bismuth impurity at the CSL Σ9 (221)[1-10] symmetric tilt boundary in fcc aluminum, replacing Al at the most compressed boundary site, coverage of one solute atom per 0.96 nm² / r²SCAN (remark: this method missed its lab check) / segregation energy ΔE_seg from a bulk Al substitutional site (negative if bound): -0.09 eV